Calculated properties

| Crystal | Symmetry | Case | Method | Remark | Result |
|---|---|---|---|---|---|
| a-Al2O3 slab with 7.2 surface OH per nm² | - | Mo(CO)6 adsorbed on a full inhibitor layer of 1,3-dimethylimidazol-2-ylidene (bound by IMe → IMe*; 0.9 per nm²), in-plane cell area 1.11 nm² | transition-state theory on optB88-vdW//r²SCAN+rVV10 | not checked against measurements; one patch of a glass that a learned potential made; the slab has a lower form; with estimated vibrations | Arrhenius activation energy of molecular desorption (250 °C) 0.89 eV; log10 of the rate constant of molecular desorption in s⁻¹ (150 °C) 5.8; log10 of the rate constant of molecular desorption in s⁻¹ (250 °C) 7.8; log10 of the rate constant of molecular desorption in s⁻¹ (350 °C) 9.2 |
| vacuum-separated Hf0.5Zr0.5O2 (-101) slab containing 10 cation layers and constructed from the monoclinic structure (space group P21/c) | - | plane-by-plane Hf/Zr ordering, uncovered surfaces | r²SCAN+rVV10 | not checked against measurements | effective coordination number in cation layer 1 (counted from the surface, mean of both faces) 4.9; effective coordination number in cation layer 2 (counted from the surface, mean of both faces) 6.8; effective coordination number in cation layer 3 (counted from the surface, mean of both faces) 6.7; effective coordination number in cation layer 4 (counted from the surface, mean of both faces) 6.8; effective coordination number in cation layer 5 (counted from the surface, mean of both faces) 6.8 |
| cubic In1 P1 | #216 | under (001)[100] shear, all other stress components relaxed | DFT-r2SCAN | past the peak, where the crystal may have given way | strain normal to the plane (at 30.6% shear strain) 12.5 % |
| CHNH2* → CHNH* + H* on the Si/Ti-terminated C54-TiSi2(131) surface (lattice parameters a < b < c) | - | - | RPBE//rev-vdW-DF2 | - | activation barrier from the adsorbed reactant 1.08 eV |
| pair of neutral Be and Hf atoms in vacuum | - | lowest-energy state found, with respect to the isolated atoms | scalar-relativistic LDA | not checked against measurements; lacks spin-orbit coupling, which matters here | interaction energy (1.3 Å apart) 8.266 eV; interaction energy (1.4 Å apart) 5.316 eV; interaction energy (1.5 Å apart) 3.414 eV; interaction energy (1.6 Å apart) 2.120 eV; interaction energy (1.8 Å apart) 0.584 eV; interaction energy (2 Å apart) -0.698 eV |
| B in place of one Ru atom 4.2 Å below the Ru(0001) surface | - | - | BEEF-vdW on rescaled rev-vdW-DF2 geometries | the same calculation in rev-vdW-DF2 missed its lab check on pure metals | substitution energy (B taken from gaseous BH3 minus 3/2 H2, Ru returned to solid Ru) 1.13 eV |
| the reaction Ta(NH2)Cl2* → Ta(HCl)(NH)Cl* on N-terminated ε-TaN(10-11) | - | - | RPBE//rev-vdW-DF2 | this method puts whole depositions too far uphill | reaction energy (each species adsorbed separately) 1.41 eV |
| gaseous Si5H12 | - | name: neopentasilane | CCSD(T)//ωB97X-D3(BJ) | - | vertical ionization energy 9.85 eV; adiabatic ionization energy 8.91 eV |